First-principles data

Compound  Symmetry  Case  Theory  Remark  Result
reaction N2* → 2 N* on Si-terminated MnP-type RhSi(011) (axes b < a < c)  -  -  optB88-vdW//rev-vdW-DF2  not checked against measurements  reaction energy for separately adsorbed reactants and products 1.47 eV
gas-phase reaction HfCp(NMe2)3 + H2O → Hf(NMe2)3(OH) + CpH  -  -  transition-state theory on ωB97M-V//PBE0-D3(BJ)  not checked against measurements; the barrier from the reactants' complex may be much higher  base-10 logarithm of the per-molecule reaction rate in s⁻¹ at 200 °C and p(co-reactant) = 100 Pa -6.0; base-10 logarithm of the per-molecule reaction rate in s⁻¹ at 300 °C and p(co-reactant) = 100 Pa -4.5; base-10 logarithm of the per-molecule reaction rate in s⁻¹ at 400 °C and p(co-reactant) = 100 Pa -3.5
reaction C2F(g) + e⁻ → C2(g) + F⁻(g)  -  parent molecule: fluoroethynyl radical  ωB97M-V//ωB97X-D3(BJ)  not checked against measurements; unsure, as CCSD(T) disagrees  0 K thermochemical limit for the reaction 1.71 eV
niobium trisulphide-HP  P2_1/m, monoclinic  at the r2SCAN equilibrium geometry, lattice constants ordered b < a < c  r2SCAN + spin-orbit coupling  without dispersion, so weakly bound layers or chains may lie too far apart  v_F (Fermi-surface average) 4.83 ×10⁵ m/s
Rh atom occupying an Ti site in amorphous Ru50Ti50  -  site-averaged  r²SCAN  this method missed its lab check; a learned potential made the glass; only 1 site gave a value; sites were chosen for an easy hop of the host's atom  excess activation energy of vacancy-mediated hopping over Ti's own (hop barrier difference less vacancy binding) 0.00 eV
InGaZnO4 (amorphous, quench rate = 3 K/ps)  -  O atom (bonded to 2 Ga and 2 Zn; to 2 Ga and 1 Zn without the defect; 2.63 Å from the defect) at interstitial H (charge -1; as H on metal; nearest metals Zn at 1.5 Å, Ga at 2.5 Å, Ga at 2.7 Å, In at 2.9 Å and Ga at 3.0 Å)  HSE06 on r2SCAN geometries  such values missed their lab check; a learned potential made the glass; usually not the lowest form at this charge; includes a lasting rearrangement of the glass  oxygen-17 quadrupolar coupling C_Q 2.61 MHz
gas-phase reaction BH2(nPr) → BH + C3H8  -  -  ωB97M-V//PBE0-D3(BJ)  not checked against measurements  reaction enthalpy change, ΔH_rxn (298 K) 354.7 kJ/mol; G(products) − G(reactants) at 298 K and 1 bar 317 kJ/mol; G(products) − G(reactants) at 500 K and 1 bar 291 kJ/mol; G(products) − G(reactants) at 700 K and 1 bar 266 kJ/mol
pristine W(110)  -  HfI4 adsorbed on a full inhibitor layer of bis(dimethylamino)dimethylsilane (bound by SiMe2(NMe2)2 → SiC4H12N* + C2H6N*; 1.3 per nm²), less one molecule per cell,, surface cell area 1.48 nm²  r2SCAN+rVV10  -  closest approach of the molecule's Hf to any surface W atom 2.79 Å; height of the precursor's Hf relative to the undisturbed layer's topmost non-H atom -1.3 Å; Bader net charge of the adsorbate -0.55 e
aluminium nitride  -  nitrogen–aluminum divacancy (V_{N}–V_{Al}), charge -2, atom: Al with 4 N at 1.78 to 1.92 Å, 3.1 Å from the defect  r²SCAN  the vacancy's electrons may be shared out unevenly  QTAIM atomic charge of Al in the ground state 2.40 e; Δq_Bader(Al) relative to the pristine bulk 0.00 e
β-tungsten monoboride  -  -  PBEsol + Boltzmann transport  the same calculation in r2SCAN missed its lab check  electron mean free path λ along a at 295 K, from the ρλ product and the phonon-limited resistivity 5.26 nm; b-axis electron mean free path at 295 K, ρλ/ρ_ph 6.07 nm; phonon-limited electron mean free path at 295 K along the c axis, calculated as ρλ divided by the phonon-limited resistivity 4.94 nm; electron mean free path along [100], weighted by contribution to the current, at 295 K 5.72 nm; current-weighted electron MFP along b at 295 K 6.74 nm; current-weighted electron mean free path along the c axis at 295 K 5.86 nm
CuAu-I ordered InGaAs2  P-4m2  vacancy of Ga, net spin 0 μB at charge -1 and 1 μB at charge -2  r²SCAN  the spin is unsure; may be a broken-symmetry spin state; depends on the cell's size  ΔQ (-1/-2) 2.98 amu^½ Å; largest shift in atomic position between the relaxed -1 and -2 charge states 0.15 Å
Nb3AsTe3  P6_3/m, hexagonal  relaxed using the r2SCAN functional  r²SCAN  -  (ρ₀λ)_a, constant mean free path 81.9 ×10⁻¹⁶ Ω m²; ρ₀λ product along c (constant mean free path approximation) 29.6 ×10⁻¹⁶ Ω m²; ratio λ/⟨σ⟩ of mean free path to direction-averaged conductivity (constant λ) 51.5 ×10⁻¹⁶ Ω m²
hydroxylated beta-Ga2O3 (010) surface with 5.8 terminal and 5.8 bridging OH groups per square nanometre  -  reaction O-H* + MoO2Cl2 → O-MoO2Cl* + HCl (first ligand exchange), 1.37 nm² supercell  r2SCAN+rVV10  not checked against measurements  adsorption energy prior to reaction, negative for binding -1.64 eV; energy change on going from the separated reactants to the separated products -0.94 eV; reaction energy for the lowest-energy site found, between separated reactants and separated products -1.22 eV; energy change from separated reactants to products still adsorbed on the surface -1.34 eV; desorption energy of the gaseous product 0.41 eV
amorphous ternary oxide containing indium and zinc in a mole ratio of 1 to 5  -  In atom (neighbours O at 2.03, 2.12, 2.14 and 2.21 Å; nearest metal Zn at 3.01 Å; 1.99 Å from the defect) with the most spin in its sphere at an O vacancy (charge +1; the missing O was bonded to 1 In and 3 Zn; nearest metals Zn at 2.0 Å, In at 2.0 Å, Zn at 2.3 Å, Zn at 2.4 Å and Zn at 3.6 Å)  r²SCAN  not checked against measurements; a learned potential made the glass; this method's Ga and In couplings were 30 to 70% too small in two measured radicals; the isotropic part lacks core polarization; this form is never the stable one in HSE06  ¹¹⁵In isotropic hyperfine coupling constant 1004 MHz; weakest principal hyperfine coupling to the indium-115 nucleus 954 MHz; second-strongest principal hyperfine coupling to the indium-115 nucleus 956 MHz; principal value of A(¹¹⁵In) with the largest magnitude 1100 MHz
amorphous multicomponent oxide with In, Ga and Zn cations in a mole ratio of 1:3:2  -  Zn atom (bonded to 4 O; 3.90 Å from the defect) at an O vacancy (charge +2; the missing O was bonded to 1 In, 1 Ga and 2 Zn; nearest metals In at 2.4 Å, Zn at 2.5 Å, Zn at 2.8 Å, Ga at 3.0 Å and Ga at 3.3 Å)  r²SCAN  not checked against measurements; a learned potential made the glass; without the cell's charged background, about 0.2 eV higher per unit of positive charge; with the core hole its sign may differ  initial-state Zn 1s core-level shift (CLS) from the mean Zn binding energy in the defect-free film 0.01 eV; defect-induced initial-state shift in the Zn 1s binding energy of the same atom 0.23 eV
2×1-reconstructed Si(001) with unrebonded SB steps, otherwise H-terminated  -  reaction CH3* + H* → CH4(g) (recombinative desorption) at two neighbouring atoms of a step's edge (Si-CH3 and Si-H), 4.73 nm² supercell  rev-vdW-DF2//r2SCAN+rVV10  not checked against measurements; a state with two lone dangling bonds may have a lower, spin-polarized form; its electronic state is in doubt  reaction energy to the separated products 1.95 eV; reaction energy ΔE before by-product desorption, products adsorbed 1.81 eV; desorption energy of the gaseous product 0.14 eV
MoO2Cl adsorbate on the Si termination of hexagonal MoSi2(10-11)  -  -  rev-vdW-DF2  -  nearest surface Si distance from adsorbate Mo 2.46 Å; minimum Mo-Mo bond length between adsorbate and surface 2.79 Å; nearest surface Si distance from adsorbate O 1.68 Å; nearest surface Mo distance from adsorbate O 2.18 Å; molybdenum–chlorine bond length in the adsorbate 2.28 Å; longest Mo–O bond in the adsorbed species 1.98 Å
zinc-blende SiC (3C, F-43m) containing 4.5×10²⁰ Te atoms/cm³ in place of 0.926% of the C atoms  -  periodic neutral impurities, r2SCAN lattice of the undoped host, spin-orbit coupling neglected  LAK on r2SCAN geometries  not checked against measurements  impurity potential seen by electrons 0.00 eV from E_C at a crystal momentum transfer of 1.44 Å⁻¹ (rms matrix element × V_cell) 300 eV Å³
GaAs (F-43m) with Sn on 3.12% of the Ga sites (6.9×10²⁰ cm⁻³)  -  periodic array of neutral dopants, at the undoped r2SCAN lattice, no spin-orbit coupling  r²SCAN  not checked against measurements  relative band velocity at E_F (doped/undoped, with the dopant-array band-folding correction) 0.97; unfolded spectral weight at the Fermi level 83 %; tin admixture in the band at the Fermi energy 8.8 %; wavefunction weight of the undoped band on the replaced atom at k_F 1.9 %
N2 interstitial in amorphous In-Zn oxide with a cation ratio of In:Zn = 1:3  -  at a site beside a void where it rests at charge 0 as an N2 molecule, with N bonded to Zn at 2.23 Å, and N bonded to Zn at 2.38 Å, Fermi level at the conduction band minimum, against N2 gas  DD-PBE0  a learned potential made the glass; not checked against measurements; without dispersion; one site in one model  defect formation energy, q = 0 2.84 eV
gaseous Ga(MeCp)Me2⁺  -  doublet, cation of: dimethyl(methylcyclopentadienyl)gallium  ωB97X-D3(BJ)  -  min. Ga-C distance (centre to ligand) 1.934 Å; max. central atom-ligand distance d(Ga-C) 3.523 Å; C-Ga-C bond angle 142 °; smallest C-Ga-MeCp angle 90 degrees; largest C-Ga-MeCp angle 127 degrees
otherwise clean, 2×1-reconstructed (001) face of silicon with rebonded steps of type SB  -  reaction CH3* + H* → CH4(g) (recombinative desorption) at the two atoms of the upper terrace's last dimer (Ge-CH3 and Ge-H), 4.73 nm² supercell  r2SCAN+rVV10  this method missed its lab check on barriers; a higher saddle may lie on the way; a structure isn't fully relaxed; other bonds change too; the steps were kept buckled, though a level form with spins is lower in some methods; the surface rearranged as it relaxed  reverse activation energy from the adsorbed products 1.45 eV
3C-carborundum  F-43m, cubic  boron–boron complex (B_{C}–B_{C}), energetically preferred configuration in each charge state  HSE06  a charge isn't stable at this strain; not checked against measurements  ε(+1/0) − E_VBM at +2% (001) biaxial strain, lowest-energy orientation -0.038 eV; CTL (+1/0) from the valence band edge at -1% strain, [110] uniaxial loading, most favourable orientation -0.027 eV
α-quartz silicon dioxide  -  oxygen–phosphorus complex (O_{i}–P_{Si}), charge +1, C1 symmetry, local vibrational mode: the highest of 2, shared by the defect's P and O, in a phonon gap  r²SCAN  -  proportion of the vibrational mode's kinetic energy localised on the oxygen of the defect 0.47; fraction of the mode's kinetic energy on one O atom 1.47 Å from the defect O atom 0.24; proportion of the vibrational mode's kinetic energy localised on the phosphorus of the defect 0.12; mode kinetic energy fraction on O at 1.52 Å from the defect's P 0.03; polar angle θ of the displacement relative to c (defect O) 40 °